DFT results

formula & symmetry & case & method & remark & result \\
\hline
all-amorphous HfO$_2$-on-In$_3$GaZn$_2$O$_8$ stack & - & In atom (bonded to 1 H at 1.83 Å and 4 O at 2.02 to 2.19 Å; bonded to the added H; 1.3 Å into the amorphous In3GaZn2O8 from the interface) at an O vacancy with added 2 H (charge +2; 1.3 Å into the amorphous In3GaZn2O8 from the interface) in a stack & PBEsol ΔSCF on HSE06 geometries & atoms' shifts narrowly missed their lab check; one small model of the interface & ΔE$_B$(In 3d) referenced to the average line position inside the a-In$_3$GaZn$_2$O$_8$ layer without the defect 0.44 eV; initial-state In 3d CLS vs. the mean line of the defect-free a-In$_3$GaZn$_2$O$_8$ interior 0.57 eV; final-state shift ΔE$_{FS}$(In 3d) vs. the mean line inside a-In$_3$GaZn$_2$O$_8$ without the defect -0.13 eV \\
ferroelectric o-phase (Pca21) Hf$_{0.5}$Zr$_{0.5}$O$_2$ (001) layer between two grounded Ti (0001) contacts & - & 8 cation planes thick, ordered alloy, hcp Ti strained to fit the film, abrupt single-domain model, polarization counted from cubic fluorite, polarized from bottom to top, with one O moved from the film's outermost layer into the electrode at the bottom interface, one per 79 Å², neutral cell & LDA on r2SCAN+rVV10 geometries & the same calculation in r2SCAN+rVV10 missed its lab check; the film became distorted at an interface & film-to-electrode O transfer energy ΔE -0.15 eV \\
planar-constrained hexagonal h-Zn$_{0.67}$Mg$_{0.33}$O doped with In on 8.33% of cation sites and charge-balanced by 4.17% cation vacancies & - & stress-free, Zn$_{26}$Mg$_{16}$In$_4$O$_{48}$ SQS supercell, one configuration & HSE06 on r2SCAN+rVV10 geometries & not checked against measurements & VBO vs. wurtzite phase, anion-site alignment 0.05 eV; E$_{CBM}$ − E$_{CBM}$(wurtzite), aligned at the anions 0.09 eV \\
reaction Mo(CH2CHCH2)Cp(CO)* → Mo(CH2CHCH2)(Cp)* + CO* on Mo(321) & - & - & harmonic transition-state theory on RPBE//rev-vdW-DF2 & an adsorbate's ring lies on the surface, and has nearly left its metal; the barrier may be too low, as DFT didn't follow the whole path & log₁₀ of the forward rate constant k$_f$ (s⁻¹) at 200 °C 6.2; log₁₀ of the forward rate constant k$_f$ (s⁻¹) at 300 °C 7.4; log₁₀ of the forward rate constant k$_f$ (s⁻¹) at 400 °C 8.3 \\
3C-SiC & #216 & Cu$_\text{Si}$, spin magnetic moments of 3 and 2 μB in charge states 0 and -1, respectively & HSE06 & the spin is unsure; such energies were too low in their lab check & vertical transition energy for radiative electron capture, initial charge state 0 0.60 eV; E$_{abs}$ for electron photoemission to the conduction band from q = -1 (vertical) 1.13 eV; vertical emission energy for recombination of a valence band hole with the defect in charge state -1 1.09 eV; E$_{opt}$ (vertical), hole photoionization to the valence band from charge 0 1.62 eV \\
α-Al2O3 & R-3c & Ge on Al's site next to Y on Al's site, in its lowest form at each charge & DD-r2SCAN & not checked against measurements & relaxation volume of the defect with charge -1, electron chemical potential at the VBM 24.0 Å3; charge-state -1 relaxation volume, Fermi level pinned to the conduction band edge 16.0 Å3; sensitivity of the defect formation energy to biaxial tensile strain in the (001) plane, charge state -1, electron chemical potential at the VBM -980 meV/%; lowest slope of formation energy vs. tensile strain among defect orientations, uniaxial stress along [100], charge -1, Fermi level at the valence band maximum -355 meV/%; upper limit over orientations of the formation energy vs. tensile strain slope, uniaxial stress along [100], charge -1, Fermi energy at the valence band edge -336 meV/% \\
amorphous In-Ga mixed oxide with a molar In-to-Ga ratio of 1:5 & - & O atom (bonded to 1 In and 2 Ga; 2.79 Å from the defect) at interstitial H (charge -1; as a hydroxyl; nearest metals Ga at 2.4 Å, In at 2.6 Å, Ga at 2.6 Å, Ga at 2.9 Å and In at 3.2 Å) & r²SCAN & such values missed their lab check; a learned potential made the glass; metals trap two of the electrons, and in HSE06 such forms are almost never as stable as charge +1; includes a lasting rearrangement of the glass & NQCC C_Q for ¹⁷O 5.31 MHz; quadrupole asymmetry parameter η 0.71 \\
bare tetragonal SrTiO3(001), TiO2-ended & - & ordered monolayer of the sulfonic acid C6H6O3S (R-SO3H → RSO3* + H*, R = phenyl, H* on a surface anion), molecular coverage 3.3 nm⁻², 1 per periodic cell & optB88-vdW on rev-vdW-DF2 geometries & this kind of calculation missed its lab check; such changes were mostly too negative & vacuum level shift ΔE$_{vac}$ on coating, excluding band bending -1.07 eV \\
Ru(0001), with a quarter layer of O in hcp hollows (2×2), after adsorbing 15.9 Cl per nm² & - & 1.01 nm² cell & rev-vdW-DF2//r2SCAN+rVV10 & a rebuilt layer, which a real surface needn't reach; r2SCAN+rVV10 missed its lab check on level shifts & change in surface work function compared with the surface before modification 0.93 eV \\
HfO$_2$:(Gd,F) in the polar Pca2₁ phase, 12.5% cation-site Gd and 6.25% anion-site F & - & zero stress, one Hf$_{28}$Gd$_4$O$_{60}$F$_4$ SQS supercell, coherent switching, oxygen moving across the cation planes, Pbcm pathway & GGA-PBEsol & not checked against measurements & ferroelectric switching barrier 152.4 meV per formula unit; reaction energy of polarization switching, E$_{final}$ − E$_{initial}$, without dopant rearrangement 11.5 meV per formula unit; spontaneous polarisation along c, taken as half the switched charge 63.4 μC/cm2 \\
Q³ α-cristobalite SiO$_2$(101) surface (4.9 SiOH nm⁻²) & - & band of the symmetric C-H stretch of CH2 bonded to C and Ru (2 modes per cell) at the reacting site after the step O-H* + Ru(EtCp)(dmpd) → O-Ru(dmpd)* + EtCpH (dmpd = 2,4-dimethylpentadienyl), cell area 1.6 nm² & r2SCAN+rVV10 & such values missed their lab check in r2SCAN+rVV10; the product may have lower forms & intensity-weighted band centre (harmonic) 3069 cm^-1; band position with Morse anharmonic correction 2938 cm^-1; harmonic wavenumber after deuteration (H → D) 2232 cm^-1 \\
β-Si3N4(0001) with 6.0 F and 6.0 NH per nm² & - & etch step (*N)2SiF2 + HCl(g) → (*N)SiClF2 + *NH (HCl breaking the Si-N back bond; once the site has reacted with 1 HF; the site also has a dative bond to *NH2), 1.50 nm² cell & HSE06-D3(BJ)//r2SCAN+rVV10 with a ωB97M-V cluster correction & not checked against measurements; other bonds change too & ΔE (separated reactants → product) -0.92 eV \\
NbN & #187 & tantalum diffusing by the vacancy mechanism, on the Nb sublattice, in a pair with one Nb vacancy & r²SCAN & this method missed its lab check & diffusion activation energy at constant vacancy concentration 3.15 eV \\
SiHCl$_3$* → SiHCl$_2$* + Cl* on NiSi(111) (Ni/Si-terminated) with 0.6 nm⁻² of preadsorbed 1,4-diisopropyl-1,4-diazabutadiene & - & 1.54 nm² cell, iPr-dad: 1,4-diisopropyl-1,4-diazabutadiene & harmonic transition-state theory on r2SCAN+rVV10//rev-vdW-DF2 & the same calculation in rev-vdW-DF2 missed its lab check on clean surfaces' barriers; the path may rise further; only an estimate, as no saddle converged & log₁₀ of the forward rate constant k$_f$ (s⁻¹) at 200 °C 9.8; log₁₀ of the forward rate constant k$_f$ (s⁻¹) at 300 °C 10.1; log₁₀ of the forward rate constant k$_f$ (s⁻¹) at 400 °C 10.4; 300 °C reverse rate constant per site at unit coverages, log10(k/s⁻¹) -4.6 \\
TaB$_2$ & #191 & Y$_\text{Ta}$ & PBEsol on r2SCAN geometries & not checked against measurements & solution energy of Y relative to bulk Y and bulk Ta -0.22 eV \\
H interstitial in amorphous In-Si-O (In:Si = 5:1) & - & two H–In bonds (1.88 Å, 1.91 Å), first O neighbour of H at 2.57 Å, defect in the -1 charge state & r²SCAN & a learned potential made the glass; this method's wavenumbers just missed their lab check & highest harmonic vibrational frequency of H 1530 cm^-1; net atomic charge of H from Bader analysis -0.45 e \\
gaseous Pt(CO)3(PMe3) & - & name: tricarbonyl(trimethylphosphine)platinum & ωB97M-V//ωB97X-D3(BJ) & not checked against measurements & vertical ionization energy 7.70 eV; IP_ad 7.09 eV; AEA to a weakly bound anionic complex of fragments 0.28 eV; vertical detachment energy of the anion (weakly bound fragments) 1.45 eV \\
Ge on Si's site near the interface of SiO2 on Si0.75Ge0.25(001) strained to Si & - & 1.2 Å into the amorphous SiO2 from interface 1, at a site bonded to 4 O, Fermi level at the VBM of Si0.75Ge0.25, against Ge and Si & HSE06 & one site in one model; not checked against measurements & formation energy (q = 0) 3.69 eV \\
bond-cleaving attack of F⁻ in water on the W–N bond of WO$_2$(OH)-NHWO$_2$OH (a model cluster for an oxidized W nitride surface) & - & 3 additional explicit H₂O, etchant at 1 mol L⁻¹, path starting with binding of the new group at the metal center & LC-ωPBE-D3(BJ)/SMD//B3LYP-D4 & this method missed its lab check; the metal has fewer neighbors than in many solids, so may react far more easily than its film; the metal may hold too few waters; ωB97M-V's barriers on metals are below measured ones; forms with a further bridge, which can be much lower, were left out & maximum Gibbs energy rise from the reactants or any minimum to a later transition state at 25 °C 32.9 kJ/mol; log10 of the pseudo-first-order Eyring rate constant per bond in s⁻¹ at 25 °C and 1 mol/L etchant 7.0 \\
initially bare monoclinic HfO2(-111), then modified (O replaced by 2 F: 10.7 per nm²) & - & recoil ejection of HfF2 from the surface, kick along the outward normal to the group HfF2 as a whole, which has 4 Hf-F bonds to the surface and whose Hf lies 1.63 Å below the highest atom, 1.31 nm² cell at 0 K, one trajectory after a recoil of 10.88 eV, the departing fragment being the kicked atoms with any ligands that hung on them, less any that have broken away & r2SCAN molecular dynamics & may be off, as the trajectory didn't conserve energy well & sum of the atomic-sphere magnetic moments of the departing fragment at 179.97 fs 0.00 μB \\
bare Ta(110) surface & - & C atom (in C14H17Ru; bonded to H and 2 C, and to 3 Ta of the surface) of reacted Ru(EtCp)2 (split into C14H17Ru (on Ta) and H (on Ta)), surface concentration Γ = 0.81 nm⁻² & r2SCAN+rVV10 & other products may be lower & length of the C–H bond 1.13 Å; shortest C–C bond length 1.50 Å; longest C-C bond distance 1.51 Å; shortest C–Ta_surf bond distance 2.30 Å; longest C–Ta bond length to the surface 2.59 Å; vertical position with respect to the top non-H surface atom prior to adsorption 1.7 Å \\
wurtzite InN & - & Mo$_\text{In}$, charge state +3, free-carrier scattering neglected, directionally averaged & PBEsol (partly with r2SCAN force constants) + T-matrix and Boltzmann transport & the same calculation in r2SCAN missed its lab check on dopants that give free carriers; the defect's scattering is probably a little low; the change in the bonds probably reaches beyond the atoms calculated; from a small supercell, whose images affect the defect strongly; the host's gap nearly or wholly closes in this functional & threshold defect concentration (10% decrease in lattice thermal conductivity κ$_{lat}$, 300 K) 4.4e+18 cm^-3; threshold defect concentration (50% decrease in lattice thermal conductivity κ$_{lat}$, 300 K) 7.3e+19 cm^-3 \\
hydroxylated wurtzite ZnO(10-10), with 3.0 terminal OH, 3.0 bridging OH and 3.0 H2O per nm² & - & surface O atom (bonded to H and 3 Zn; donating an H bond to O; 1.6 Å below the adsorbate-free surface's top heavy atom) beside reacted MoF6 (turned into F6MoO (with O from the slab, on Zn)), coverage 0.75 per nm² & r2SCAN ΔSCF on r2SCAN+rVV10 geometries & its lab check passed, but had no case like this; other products may be lower & O 1s binding energy (referenced to the vacuum level of the adsorbate-free surface, calibrated to one measured line) 537.12 eV; O 1s binding energy shift relative to the substrate peak 2.16 eV; initial-state O 1s chemical shift referenced to the substrate signal 1.23 eV; final-state (screening) contribution to the O 1s binding energy shift from the substrate line 0.93 eV \\
Ni replacing Si at the Si-terminated 3C-SiC(111)/C54 TiSi$_2$(001) coincidence interface & - & substitutional on Si, 1.1 Å off the interface plane, area per solute 0.59 nm², surface cells matched 3:7, θ = 10.7°, ε(SiC) = 1.6% and 1%, a < b < c convention & r²SCAN & not checked against measurements; an idealized interface, with no sites tried inside the SiC & bulk-to-segregation-site energy difference for the solute, substitutional in bulk TiSi$_2$ as reference (negative = exothermic segregation) -1.63 eV \\
amorphous Ga2O3 & - & O atom (bonded to 3 Ga; 3.37 Å from the defect) at interstitial H (charge -1; as a hydroxyl; nearest metals Ga at 2.5 Å, Ga at 2.5 Å, Ga at 2.8 Å, Ga at 2.9 Å and Ga at 3.1 Å) & LAK on r2SCAN geometries & such values missed their lab check; a learned potential made the glass; metals trap two of the electrons & NQCC C_Q for ¹⁷O 4.54 MHz \\
reaction HI* → H* + I* on Rh(111) precovered with 1.9 (EtCp) per nm² & - & surface cell area 1.57 nm² & harmonic transition-state theory on optB88-vdW//rev-vdW-DF2 & the same calculation in rev-vdW-DF2 missed its lab check on clean surfaces' barriers; any barrier to entering the layer is left out; the saddle is mainly another motion than the bond's breaking & log10(reaction probability per collision from the gas) at 300 °C, site blocking by the layer ignored 0.0 \\
wurtzite AlN & - & Zn$_\text{Al}$–Ti$_\text{Al}$ center, most stable geometry for each charge state & r²SCAN & not checked against measurements & relaxation volume of the defect with charge -1, electron chemical potential at the VBM 8.4 Å3; charge-state -1 relaxation volume, Fermi level pinned to the conduction band edge 1.6 Å3; sensitivity of the defect formation energy to biaxial tensile strain in the (001) plane, charge state -1, electron chemical potential at the VBM -328 meV/%; lowest slope of formation energy vs. tensile strain among defect orientations, uniaxial stress along [100], charge -1, Fermi level at the valence band maximum -120 meV/%; upper limit over orientations of the formation energy vs. tensile strain slope, uniaxial stress along [100], charge -1, Fermi energy at the valence band edge -112 meV/% \\
wurtzite GaN & P63mc & Al on Ga's site next to F on N's site, charge +1, spin 1/2, about Cs symmetry, nucleus: N with 4 Ga at 1.94 to 1.95 Å, 1.94 Å from the atom with the most spin, mean of 2 alike & PBEsol on HSE06 geometries & this charge is never the stable one & ¹⁴N isotropic hyperfine coupling constant 17.2 MHz; ¹⁴N anisotropic hyperfine constant b (A∥ = a + 2b) 2.13 MHz; spin density integrated over the atom's Voronoi cell 0.048 electrons \\
cubic diamond (C) & - & Bi$_\text{C}$, uncharged, spin moment 1 μ$_B$ per defect, 1e20 defects per cm³ & r2SCAN + T-matrix and Boltzmann transport & this method missed its lab check; leaves out scattering by the defect's spin or reorientation & lattice contribution to the thermal conductivity at 200 K 359 W m-1 K-1; lattice contribution to the thermal conductivity at 400 K 362 W m-1 K-1; lattice contribution to the thermal conductivity at 600 K 348 W m-1 K-1 \\
single Al adatom on monolayer h-BN under 3% of biaxial tension & - & - & rev-vdW-DF2 & the same calculation in r2SCAN+rVV10 missed its lab check on barriers & lowest hopping diffusion barrier 0.062 eV \\
N on O's site near the interface of amorphous Al2O3 on amorphous In3GaZn2O8 & - & 2.4 Å into the amorphous In3GaZn2O8 from interface 1 & HISS & one site in one model; the glass itself may hold the carrier; includes a wider rearrangement of the stack; its depth differs with its charge; the same calculation in HSE06 missed its lab check & (+5/0) charge transition level above the VBM of amorphous In$_3$GaZn$_2$O$_8$ 2.28 eV \\
bare Co(0001) & - & ordered monolayer of the carboxylic acid C7H5F9O2 (R-COOH → RCOO* + ½ H2, R = 1H,1H,2H,2H-perfluorohexyl), 3.81 molecules per nm², 2 per cell & rev-vdW-DF2 & not checked against measurements; uncertain by about 0.2 μB & FM slab spin moment difference, coated minus uncoated -0.1 μB per molecule \\